We ran r2SCAN meta-GGA on an O atom (bonded to 1 In, 1 Ga and 1 Zn; 3.59 Å from the defect) at interstitial H (charge -1; as H on metal; nearest metals In at 1.8 Å, Zn at 2.1 Å, In at 2.8 Å, Ga at 3.1 Å and Zn at 3.3 Å) in amorphous InGaZnO4 cooled from the melt at 270 K/ps (remark: not checked against measurements; a learned potential made the glass; usually not the lowest form at this charge; includes a lasting rearrangement of the glass; without the cell's charged background, about 0.2 eV higher per unit of positive charge; with the core hole its sign may differ) and found that its O 1s binding energy shift in the initial-state approximation, relative to the O mean in the pristine film is -0.15 eV and its initial-state O 1s core-level shift (CLS) from the same atom's binding energy in the pristine structure is 0.01 eV.